compound; system; method; remark; ΔE_init(Si 2p) relative to the mean binding energy inside the defect-free Si [eV]; Si 2p XPS shift, screening part (ref. average peak position inside defect-free silicon) [eV]
SiO₂-covered Si(001) (model #3); "Si atom (bonded to 4 Si at 2.43 to 2.51 Å; 1.8 Å from the defect's centre; 3.4 Å into the Si from the interface) at a Si vacancy with added H (charge 0; spin moment 1 μB; 3.0 Å into the Si from the interface) in a stack"; PBEsol ΔSCF on HSE06 geometries; "atoms' shifts narrowly missed their lab check; one small model of the interface; atoms move off their sites; the frozen core made Si's shifts 12% too large in test molecules"; 0.38; -0.21